Calculated properties

formula  system  functional  remark  result
surface reaction H₂O_ads → OH_ads + H_ads on Ru(101̄5) with 8.9 × 10¹⁴ cm⁻² of preadsorbed O  surface cell area 1.35 nm²  harmonic transition-state theory on rev-vdW-DF2  this method missed its lab check on clean surfaces' barriers; the layer rearranges into a higher form than its reference, and a lower one may exist; the search may have missed a lower arrangement of the layer  decadic logarithm of the forward rate coefficient in s⁻¹ at 200 °C -0.2; decadic logarithm of the forward rate coefficient in s⁻¹ at 300 °C 2.2; decadic logarithm of the forward rate coefficient in s⁻¹ at 400 °C 3.9; log₁₀(k_−1/s⁻¹), reverse step, per site with θ = 1 for each reacting adsorbate, T = 300 °C 5.4; base-10 logarithm of the reaction probability per incident gas molecule at 300 °C, if not blocked by the layer -6.3
the reaction CH2NH* → CH2* + NH* on Mo(321)  -  harmonic transition-state theory on rev-vdW-DF2  this method missed its lab check on barriers  decadic logarithm of the forward rate coefficient in s⁻¹ at 200 °C 7.1; decadic logarithm of the forward rate coefficient in s⁻¹ at 300 °C 8.2; decadic logarithm of the forward rate coefficient in s⁻¹ at 400 °C 9.0; log₁₀(k_−1/s⁻¹), reverse step, per site with θ = 1 for each reacting adsorbate, T = 300 °C 0.0; log10 γ at 300 °C, γ = reaction probability per gas-surface collision 0.0
elementary step CH₃NH* + * → CH₂NH* + H* on Rh(111)  -  harmonic transition-state theory on optB88-vdW//rev-vdW-DF2  the same calculation in rev-vdW-DF2 missed its lab check on barriers  decadic logarithm of the forward rate coefficient in s⁻¹ at 200 °C 6.8; decadic logarithm of the forward rate coefficient in s⁻¹ at 300 °C 7.8; decadic logarithm of the forward rate coefficient in s⁻¹ at 400 °C 8.5; log₁₀(k_−1/s⁻¹), reverse step, per site with θ = 1 for each reacting adsorbate, T = 300 °C 6.6